Q: What does r2SCAN+rVV10 give for the band of the bend of OH bonded to Si (mixed with the Si-O stretch of OH bonded to Si; motion of the slab's own bonds; the higher in wavenumber of 2 such; one mode per cell) at the reacting site after the step O-H* + HfCl4 → O-HfCl3* + HCl on amorphous SiO2 with 4.1 OH per nm² (1.5 nm² cell) (remark: one small patch, and a learned potential made the glass; the product may have lower forms)?
A: The share of the assigned vibration in the band is 45 %.